Computed values

Within DFT (r2SCAN), CsRbPtF₆ in P-31c is found to have a VB1–VB2 splitting of 0.00 eV. Within r2SCAN+rVV10, TlYZnSe₃ in Cmcm is found to have a VB1–VB2 splitting of 0.29 eV.